Computed values

## Fe$_{5}$Si$_{3}$ (P6$_{3}$/mcm)
SCAN+rVV10 results
electronic DOS in a window of about ±0.4 eV centered on the Fermi energy: 0.665 states/eV per atom
spin polarization around the Fermi energy: -55.26 %
largest local magnetic moment (spin contribution): 2.138 μB
measured: ordered moment = 1.55 μB (Mn5Si3 type, for Fe, other of two inequivalent Fe sites)

## Sr$_{2}$SnGe$_{2}$ (P4/mbm), neutral strontium self-interstitial (Sr$_{\mathrm{i}}$), 30-site supercell
r2SCAN+SOC results
remark: doubtful: the cell's symmetry or starting geometry may have kept it from a lower structure
electronic DOS in a window of about ±0.4 eV centered on the Fermi energy: 0.358 states/eV per atom

## Ni3Au3Te8 (R-3m), In substituting for Au (6-fold site), 1 in 6
r2SCAN+SOC results
electronic DOS in a window of about ±0.4 eV centered on the Fermi energy: 0.573 states/eV per atom

## Ca2AuAg (Fm-3m), neutral Au vacancy, 32-atom cell
DFT-r2SCAN results
electronic DOS in a window of about ±0.4 eV centered on the Fermi energy: 0.626 states/eV per atom

## La$_{5}$Si$_{2}$Te (Fmmm), neutral silicon antisite on the tellurium site (Si$_{\mathrm{Te}}$), 32-site supercell
DFT-r2SCAN results
remark: doubtful: this method may have relaxed the cell to another structure than the given one
electronic DOS in a window of about ±0.4 eV centered on the Fermi energy: 1.020 states/eV per atom

## ScRh$_{2}$PtB (P4/mmm), neutral platinum antisite on the rhodium site (Pt$_{\mathrm{Rh}}$), 30-site supercell
DFT-HSE06 results
electronic DOS in a window of about ±0.4 eV centered on the Fermi energy: 0.266 states/eV per atom

## Sr$_{2}$RhPt$_{3}$Si$_{4}$ (P$\bar{4}$m2), neutral platinum self-interstitial (Pt$_{\mathrm{i}}$), 30-site supercell
BEEF-vdW results
electronic DOS in a window of about ±0.4 eV centered on the Fermi energy: 0.458 states/eV per atom

## La$_{8}$Ge$_{3}$Se$_{5}$ (R$\bar{3}$m), selenium-site chlorine (Cl$_{\mathrm{Se}}$) (site 1 of 3), sublattice concentration 1/10
DFT-PBEsol results
electronic DOS in a window of about ±0.4 eV centered on the Fermi energy: 0.373 states/eV per atom

## HfTi$_{3}$C$_{2}$N$_{2}$ (R$\bar{3}$m), neutral titanium vacancy (V$_{\mathrm{Ti}}$) (next to 3 C and 3 N), 32-site supercell
HSE12 results
electronic DOS in a window of about ±0.4 eV centered on the Fermi energy: 0.177 states/eV per atom

## hcp gold (P6$_{3}$/mmc)
optB86b-vdW results
remark: doubtful
electronic DOS in a window of about ±0.4 eV centered on the Fermi energy: 0.323 states/eV per atom

## In$_{2}$Al$_{2}$N$_{3}$P (Pm), nitrogen-site arsenic (As$_{\mathrm{N}}$) (site 1 of 3), sublattice concentration 1/12
DFT-r2SCAN results
electronic DOS in a window of about ±0.4 eV centered on the Fermi energy: 0.034 states/eV per atom

## TiNbAlC (P$\bar{3}$m1), titanium-site hafnium (Hf$_{\mathrm{Ti}}$), x_Hf = 12.5%
DFT-PBEsol results
electronic DOS in a window of about ±0.4 eV centered on the Fermi energy: 0.347 states/eV per atom

## Ca$_{2}$MgPd$_{3}$Sb$_{4}$ (P$\bar{4}$m2), calcium-site yttrium (Y$_{\mathrm{Ca}}$), sublattice concentration 1/8
DFT-PBEsol results
electronic DOS in a window of about ±0.4 eV centered on the Fermi energy: 0.339 states/eV per atom

## BaSr$_{2}$Cu (R3m), neutral strontium antisite on the barium site (Sr$_{\mathrm{Ba}}$), 28-site supercell
r2SCAN+rVV10 results
electronic DOS in a window of about ±0.4 eV centered on the Fermi energy: 1.001 states/eV per atom

## YZnGa$_{5}$ (P4/mmm), gallium-site tin (Sn$_{\mathrm{Ga}}$) (11-fold site), sublattice concentration 1/20
optPBE-vdW results
electronic DOS in a window of about ±0.4 eV centered on the Fermi energy: 0.371 states/eV per atom

## VZn$_{7}$ (Fm$\bar{3}$m), neutral zinc vacancy (Vac$_{\mathrm{Zn}}$) (next to 2 V and 10 Zn), 32-site supercell
DFT-r2SCAN results
electronic DOS in a window of about ±0.4 eV centered on the Fermi energy: 0.390 states/eV per atom
spin polarization around the Fermi energy: -14.01 %